Calculated properties

Task: estimate the PBEsol result for a MgLu$_2$Ge$_2$(100) slab (P4/mbm, #127) (10.6 Å thin film).
Answer: average DOS within approximately ±0.2 eV of the Fermi level 0.434 states/eV per atom

Task: estimate the BEEF-vdW result for a TiV$_2$(110) slab (I4/mmm, #139) (8.6 Å thin film) (remark: doubtful: it includes the strain energy of another functional's geometry).
Answer: E$_{surf}$ 2.23 J/m²

Task: estimate the PBEsol result for the point defect $\mathrm{Au_{Be}}$ in β-BeO (substitution level 1/32).
Answer: net μ$_{spin}$ per cell 1 μ_B and maximum atom-resolved spin moment 0.418 μ_B

Task: estimate the r2SCAN+SOC result for a Cs$_2$MgBr$_4$(100) slab (I4/mmm, #139) (10.7 Å thin film).
Answer: conduction band minimum below the vacuum level 1.54 eV

Task: estimate the r²SCAN result for NaLiMgCoF$_6$ (R3, #146).
Answer: E$_f$ -3.03 eV atom⁻¹

Task: estimate the PET-OMat-S+D3(BJ) (machine-learned potential) result for Li$_2$SiTeSe$_2$ (Cmc2$_1$, #36).
Answer: G$_H$ 13.29 GPa, isotropic Young's modulus in the Voigt–Reuss–Hill (VRH) scheme 35.01 GPa, ω$_{max}$(Γ) of the simulation cell 453.5 cm-1, Poisson's ratio (Hill) 0.317, v$_L$ (polycrystal) 3.620 km s⁻¹ and transverse elastic wave velocity in the polycrystal 1.876 km s⁻¹

Q: What does HSE06 give for the point defect $\mathrm{Au_{Ca}}$[0] in Ca$_2$Pd$_3$AuGa$_4$ (P$\bar{4}$m2, #115) (30-atom simulation cell)?
A: The average DOS within approximately ±0.4 eV of the Fermi level is 0.390 states/eV per atom.

Task: estimate the MACE-MPA-0 (machine-learned potential) result for a CoNi(001) slab (C2/m, #12) (7.5 Å thin film).
Answer: E$_{surf}$ 2.36 J/m²

Task: estimate the HSE06 result for the point defect $\mathrm{As_{N}}$ (next to 1 Ge and 3 Sc) in Sc$_6$ZnGeN$_8$ (P$\bar{4}$2m, #111) (substitution level 1/16).
Answer: lattice parameter a 4.935 angstrom, lattice parameter c 9.350 angstrom, average distance from the dopant site to its 4 nearest neighbors 2.459 angstrom and volume change per atom 3.971 %

Q: What does MVS give for 1T-NbS$_2$?
A: The average DOS within approximately ±0.4 eV of the Fermi level is 0.523 states/eV per atom.

Q: What does r²SCAN give for the point defect $\mathrm{Sn_{La}}$[0] (next to 1 P, 2 Sn and 3 Te) in La$_4$SnPTe$_2$ (P2/m, #10) (pure-element reservoirs, 32-atom supercell)?
A: The formation energy is 2.96 eV.

Q: What does HSE06 give for Ti$_3$Al (I4/mmm, #139)?
A: The average DOS within approximately ±0.4 eV of the Fermi level is 0.666 states/eV per atom.

Task: estimate the r²SCAN result for a MnGaAl$_2$(100) slab (I4/mmm, #139) (5.6 Å thin film).
Answer: net spin moment 0.81 μ_B/atom

Task: estimate the PBEsol result for a Pd$_3$NiCu$_2$(110) slab (P4/mmm, #123) (4.1 Å thin film).
Answer: average DOS within approximately ±0.2 eV of the Fermi level 1.215 states/eV per atom, electron spin polarization in an energy window around E$_F$ -53.45 % and maximum atom-resolved spin moment 0.945 μ_B

Task: estimate the LAK result for the point defect $\mathrm{V_{Hf}}$[0] in ordered Hf$_{0.5}$Ti$_{0.5}$N (P6$_3$/mmc, #194) (32-atom simulation cell).
Answer: average DOS within approximately ±0.4 eV of the Fermi level 0.303 states/eV per atom

Task: estimate the PBEsol+DMFT result for cubic perovskite BaMoO$_3$.
Answer: calculated band gap 0.00 eV